Compound & Symmetry & Theory & Theoretical E_gap [eV] & lab value \\
\hline
TaW & R-3m & PBE & 0.00 & - \\
zinc-blende ZnS & F-43m & r2SCAN & 2.72 & band gap = 3.68 eV (zinc blende, direct, bulk) \\